According to r2SCAN, SrBi₂Ti₂Nb₂O₁₂ (space group P4̄m2) has an energy width ΔE of the transparent range above the lowest plasmon resonance of 0.00 eV, a bandwidth of hyperbolic dispersion of 0.00 eV, a CIE 1976 a,b chroma of 18, a CIE 1976 lightness (L*) of 33, a redness (a*) of 1 and a yellowness (b*) of -18.

At the r2SCAN level, CsCl-type HfPt shows an energy width ΔE of the transparent range above the lowest plasmon resonance of 0.00 eV, a bandwidth of hyperbolic dispersion of 0.00 eV, a CIE 1976 a,b chroma of 33, a CIE 1976 lightness (L*) of 85, a redness (a*) of -10 and a yellowness (b*) of 31.

At the r2SCAN level, SrB₅C (space group P4mm) shows an energy width ΔE of the transparent range above the lowest plasmon resonance of 0.52 eV, a bandwidth of hyperbolic dispersion of 0.00 eV, a CIE 1976 a,b chroma of 64, a CIE 1976 lightness (L*) of 60, a redness (a*) of 55 and a yellowness (b*) of 34.

According to r2SCAN, MgZr₂N₃ (magnesium zirconium nitride) (space group C2/m) has an energy width ΔE of the transparent range above the lowest plasmon resonance of 0.00 eV, a bandwidth of hyperbolic dispersion of 0.00 eV, a CIE 1976 a,b chroma of 28, a CIE 1976 lightness (L*) of 37, a redness (a*) of 15 and a yellowness (b*) of -24.

At the r2SCAN level, Pt3Ga2Al4 (space group P-3m1) shows an energy width ΔE of the transparent range above the lowest plasmon resonance of 0.00 eV, a bandwidth of hyperbolic dispersion of 0.00 eV, a CIE 1976 a,b chroma of 25, a CIE 1976 lightness (L*) of 93, a redness (a*) of -7 and a yellowness (b*) of 24.

At the r2SCAN level, Ca5La3Cu8O16 (space group P4/mmm) shows an energy width ΔE of the transparent range above the lowest plasmon resonance of 0.22 eV, a bandwidth of hyperbolic dispersion of 1.48 eV, a CIE 1976 a,b chroma of 8, a CIE 1976 lightness (L*) of 42, a redness (a*) of 2 and a yellowness (b*) of -8.

According to r2SCAN+rVV10, LaTiN₂ (lanthanum titanium nitride) (space group P4/nmm) has an energy width ΔE of the transparent range above the lowest plasmon resonance of 0.00 eV, a bandwidth of hyperbolic dispersion of 0.00 eV, a CIE 1976 a,b chroma of 36, a CIE 1976 lightness (L*) of 54, a redness (a*) of 35 and a yellowness (b*) of 4.

According to r2SCAN, LaYB₄C₄ (space group P4/mbm) has an energy width ΔE of the transparent range above the lowest plasmon resonance of 0.00 eV, a bandwidth of hyperbolic dispersion of 0.00 eV, a CIE 1976 a,b chroma of 8, a CIE 1976 lightness (L*) of 56, a redness (a*) of 8 and a yellowness (b*) of 2.